DFT results

formula, space group, theory, formation enthalpy [eV/atom]
N2S3O2, #15, HSE06+D3(BJ), -0.2
Zr6Cr3Ir2Pt, #65, r2SCAN+rVV10, -0.4
ordered Hg0.4Mg0.6S0.4Te0.6, #160, PBEsol, -0.6
Co2RhAl, #123, r2SCAN-L, -0.3